Computed values

| compound | space group | case | method | calculated gap between filled and empty levels [eV] |
|---|---|---|---|---|
| LaY2N3 | P-3m1 | O substituting for N (next to 3 La and 3 Y), 1 in 12 | GGA-PBE | 0.000 |
| trigonal In3PAs2 | P3m1 | neutral vacant indium site (next to 1 As and 3 P), 24-atom cell | PBE+D3(BJ) | 0.000 |
| monoclinic InGaAsSb | Pm | neutral gallium antisite on the indium site (site 2 of 2), 32-atom cell | HSE06+D3(BJ) | 0.107 |
| GaSb-I | - | silicon substituting for gallium, 1 in 16 | GGA-PBEsol | 0.000 |